| Crystal | System | Functional | Remark | Result |
|---|---|---|---|---|
| reaction HCl* → Cl* + H* on Si-terminated tetragonal MoSi2(112) precovered with 8.1 Cl per nm² | supercell area of 1.24 nm² | r2SCAN+rVV10//rev-vdW-DF2 | the same calculation in rev-vdW-DF2 missed its lab check on clean surfaces' barriers; the surface itself rearranges; the layer has a lower arrangement that the search missed; counts from the reactant's rearranged layer; the top may be too high, as its layer is in a higher form than the reactant's; may include a further rebuilding of the surface | reverse activation barrier from the separately adsorbed products 1.15 eV |
| conversion of surface-bound SiH4 to surface-bound SiH3 and one H adatom on Ru(0001) with acac preadsorbed at an areal density of 2.5 nm⁻² | 1.59 nm² cell, acac: acetylacetonate | r2SCAN+rVV10//rev-vdW-DF2 | the same calculation in rev-vdW-DF2 missed its lab check on clean surfaces' barriers | reverse activation barrier from the separately adsorbed products 0.44 eV; energy of the transition state relative to the gas-phase reactant -2.71 eV |
| elementary step HCl* → Cl* + H* on C/Mo(110) (C precoverage 5.3 nm⁻²) | supercell area of 1.12 nm² | RPBE//rev-vdW-DF2 | the surface itself rearranges; the layer rearranges into a lower form than its reference; the layer has a lower arrangement that the search missed; the saddle is mainly another motion than the bond's breaking | reverse activation barrier from the separately adsorbed products 2.50 eV |
| reaction Co(tmeda)Cl* → CoCl* + tmeda* on Co/Si-terminated CoSi(100) precovered with 15.4 Si per nm² | 1.56 nm² cell, tmeda: tetramethylethylenediamine | RPBE//rev-vdW-DF2 | the surface itself rearranges; the layer rearranges into a higher form than its reference, and a lower one may exist; an adsorbed state may be short-lived; the saddle has no imaginary mode on a rigid slab; the layer is metastable; a lower path, on which other bonds change too, may exist; DFT didn't follow the whole path; the saddle is mainly another motion than the bond's breaking | reverse activation barrier from the separately adsorbed products 0.41 eV |
| elementary step O3* → O2* + O* on O-covered Rh(111) with 6.0 preadsorbed O atoms per nm² | supercell area of 1.01 nm² | RPBE//rev-vdW-DF2 | - | reverse activation barrier from the separately adsorbed products 1.86 eV; energy of the transition state relative to the gas-phase reactant -1.19 eV |
| formation of 2 O* from surface-bound O2 on the (111) facet of Ir with an adlayer of 3.1 acetylacetonate ligands per nm² | 1.61 nm² cell, acac: acetylacetonate | r2SCAN+rVV10//rev-vdW-DF2 | the same calculation in rev-vdW-DF2 missed its lab check on clean surfaces' barriers; the layer rearranges into a lower form than its reference; the layer has a lower arrangement that the search missed; the barrier may be far too high, as the path may not begin at the reactant's lowest pose; counts from the reactant's rearranged layer; the top may be too high, as its layer is in a higher form than the reactant's; the search may have missed a lower arrangement of the layer | reverse activation barrier from the separately adsorbed products 2.80 eV |
| decomposition of adsorbed SiH3Cl to adsorbed SiH2Cl and adsorbed H on silicon-terminated C54 TiSi2(111) with 10.3 preadsorbed chlorine atoms per square nanometer | supercell area of 1.36 nm² | optB88-vdW//rev-vdW-DF2 | the same calculation in rev-vdW-DF2 missed its lab check on clean surfaces' barriers; the surface itself rearranges; the layer rearranges into a lower form than its reference; an adsorbed state may be short-lived; the layer has a lower arrangement that the search missed; counts from the reactant's rearranged layer; the top may be too high, as its layer is in a higher form than the reactant's; may include a further rebuilding of the surface | reverse activation barrier from the separately adsorbed products 1.58 eV |
| the reaction CuCl* → Cu* + Cl* on Al-terminated θ-CuAl2(001) precovered with 2.7 Al per nm² | 1.46 nm² cell | RPBE//rev-vdW-DF2 | the saddle has no imaginary mode on a rigid slab | reverse activation barrier from the separately adsorbed products 0.43 eV; energy of the transition state relative to the gas-phase reactant -3.22 eV |